Within r²SCAN, O_i in Ta11WB6 in Cm is found to have a relaxation volume Ω_rel of an interstitial oxygen atom of 10.7 Å3 and a net cell magnetic moment change ΔM for one added O atom of 0.00 μ_B.

Within r2SCAN+U, interstitial O in La8Ni3CoO16 in P2/m is found to have a relaxation volume Ω_rel of an interstitial oxygen atom of 10.7 Å3, a net cell magnetic moment change ΔM for one added O atom of 0.00 μ_B and an unsigned volume change induced by one extra oxygen atom of 10.7 Å3.

O_i in Cs18Ti4O17 in P21/c was studied in r²SCAN, where its relaxation volume Ω_rel of an interstitial oxygen atom equals 2.6 Å3 and its net cell magnetic moment change ΔM for one added O atom equals 2 μ_B.

O_i in Nb11VB12 in Pm was studied in r²SCAN, where its relaxation volume Ω_rel of an interstitial oxygen atom equals 7.2 Å3 and its net cell magnetic moment change ΔM for one added O atom equals 0.00 μ_B.